According to PBE+rVV10L, TiCr₃O₆ [No. 146] has a calculated band gap of 0.00 eV.